With PW91, we obtain for a 2D slab of CaH2O2 (biaxial in-plane strain ε = +3%) a softest optical mode frequency at q = 0 (negative if unstable) of 224.4 cm^-1.

With DFT (LDA), we obtain for Cd2Si2S3Te3 in No. 12 a softest optical mode frequency at q = 0 (negative if unstable) of -147.1 cm^-1.

With SevenNet-l3i5 (machine-learned potential), we obtain for Co3PtSi8 in No. 65 a softest optical mode frequency at q = 0 (negative if unstable) of 60.83 cm^-1.

With DFT-PBE, we obtain for Rb4PCl in No. 187 a softest optical mode frequency at q = 0 (negative if unstable) of -27.75 cm^-1.

With DFT-r2SCAN, we obtain for a 2D slab of iridium oxide (IrO2) (biaxial in-plane strain ε = +2%) a softest optical mode frequency at q = 0 (negative if unstable) of 414.4 cm^-1.

Calculations on Li4AgF5 in C2/m with PET-MAD-S 1.6+D3(BJ) (machine-learned potential) yield a softest optical mode frequency at q = 0 (negative if unstable) of 71.37 cm^-1.

With DFT-PBEsol, we obtain for K5Cl4I in No. 166 a softest optical mode frequency at q = 0 (negative if unstable) of 38.62 cm^-1, an ε_∞ (isotropic average) of 2.537, an orientationally averaged refractive index in the long-wavelength limit of 1.593 and a birefringence (n_e − n_o) of -0.015.

Calculations on SnSiO4 in No. 65 (-1% (001) biaxial strain) with rigid-ion Morse (force field) yield a softest optical mode frequency at q = 0 (negative if unstable) of -225.4 cm^-1.

Calculations on Li3Zn in No. 225 with DFT-PBEsol yield a softest optical mode frequency at q = 0 (negative if unstable) of 183.2 cm^-1.

Calculations on CuAgCl2 in P4/mmm (on the lattice of NaAgCl2) with PET-MAD-S 1.6 (machine-learned potential) yield a softest optical mode frequency at q = 0 (negative if unstable) of -131.2 cm^-1.

Calculations on zinc-blende indium phosphide (+1% (001) biaxial strain) with DFT (LDA) yield a softest optical mode frequency at q = 0 (negative if unstable) of 301.8 cm^-1.

Calculations on α-quartz silica (uniaxial strain ∥ [0001]: +2.4%) with DFT-PBEsol yield a softest optical mode frequency at q = 0 (negative if unstable) of 111.8 cm^-1 and an ε_∞ (isotropic average) of 2.452. Measurements on unstrained SiO2 (α-quartz, P3121) find an electronic permittivity of 2.4.

Calculations on Ta2CuAl5 in No. 123 with EAM (force field) yield a softest optical mode frequency at q = 0 (negative if unstable) of 62.01 cm^-1.

Calculations on HfSnSi2O8 in No. 71 with MACE-MPA-0 (machine-learned potential) yield a softest optical mode frequency at q = 0 (negative if unstable) of 68.28 cm^-1.

With GFN1-xTB (tight binding), we obtain for tungsten sulfoselenide (WSeS) in No. 187 a softest optical mode frequency at q = 0 (negative if unstable) of 16.20 cm^-1.

Calculations on Pb2SSe in No. 166 ((0001)-plane biaxial strain: +1.5%, cell clamped out of plane) with DFT-PBE yield a softest optical mode frequency at q = 0 (negative if unstable) of -29.97 cm^-1.

With DFT-PBE, we obtain for ScInN2 in No. 166 (+1% (0001) biaxial strain) a softest optical mode frequency at q = 0 (negative if unstable) of 121.0 cm^-1 and an ε_∞ (isotropic average) of 9.387.

Calculations on CaZrO2F2 in No. 160 with SevenNet-0 (machine-learned potential) yield a softest optical mode frequency at q = 0 (negative if unstable) of 136.3 cm^-1.

With PET-OMAD-S (machine-learned potential), we obtain for Ge5Si7 in Pmm2 a softest optical mode frequency at q = 0 (negative if unstable) of 64.83 cm^-1.

With DFT-PBEsol, we obtain for a 2D slab of HfZrSn2Se8 (uniaxially strained in-plane by +1.2%, normal to a shortest lattice vector) a softest optical mode frequency at q = 0 (negative if unstable) of 20.91 cm^-1.

Calculations on Zn2STe in No. 160 (uniaxial strain ∥ [0001]: +0.75%) with DFT-PBEsol yield a softest optical mode frequency at q = 0 (negative if unstable) of 54.26 cm^-1.

Calculations on hexagonal nickel(II) sulfide ((0001)-plane biaxial strain: +3.6%, cell clamped out of plane) with DFT-PBE yield a softest optical mode frequency at q = 0 (negative if unstable) of 25.11 cm^-1.

Calculations on Ni3Au2Ag3Sn4 in No. 10 with SevenNet-0 (machine-learned potential) yield a softest optical mode frequency at q = 0 (negative if unstable) of -50.45 cm^-1.

With vdW-DF2, we obtain for CdI2-type magnesium iodide (+2.4% (0001) biaxial strain) a softest optical mode frequency at q = 0 (negative if unstable) of 63.74 cm^-1.